DFT results

AlN, aluminum-site palladium (Pd_Al), charge +2, spin 1/2, about Cs symmetry, nucleus: Al with 4 N at 1.86 to 1.95 Å, 3.21 Å from the atom with the most spin, mean of 2 alike
functional: PBEsol on HSE06 geometries
remark: the isotropic part lacks core polarization
²⁷Al isotropic hyperfine coupling constant: 10.0 MHz
²⁷Al anisotropic hyperfine constant b (A∥ = a + 2b): 1.38 MHz

α-Al2O3 (R-3c, rhombohedral), carbon-zinc pair (C_O–Zn_Al), charge 0, spin 1/2, about C1 symmetry, nucleus: Al with 5 O at 1.87 to 1.98 Å and 1 C at 1.94 Å, 1.94 Å from the atom with the most spin
functional: PBEsol on HSE06 geometries
remark: this charge is never the stable one; the isotropic part lacks core polarization
²⁷Al isotropic hyperfine coupling constant: -32.7 MHz
²⁷Al anisotropic hyperfine constant b (A∥ = a + 2b): -0.40 MHz